{"formula": "monoclinic ZrO2", "sg": "P21/c", "case": "Al on Zr's site next to Ca on Zr's site", "xc": "HSE06 hybrid DFT", "net spin magnetic moment m_s at defect charge -3 [Bohr magnetons]": 0}
{"formula": "β-gallium oxide", "case": "Li-Sn pair (Li(Ga)–Sn(Ga))", "xc": "HSE06 hybrid DFT", "remark": "another spin is within 0.1 eV", "net spin magnetic moment m_s at defect charge +2 [Bohr magnetons]": 3}
{"formula": "alpha-Al2O3", "sg": "R-3c", "case": "Ga on Al's site next to interstitial O", "xc": "HSE06 hybrid DFT", "remark": "the host may rearrange around Ga_Al–O_i(+2); another spin is within 0.1 eV", "net spin magnetic moment m_s at defect charge +2 [Bohr magnetons]": 2}
{"formula": "wurtzite ZnO", "sg": "P63mc", "case": "Al on Zn's site next to Na on Zn's site", "xc": "HSE06 hybrid DFT", "net spin magnetic moment m_s at defect charge 0 [Bohr magnetons]": 0}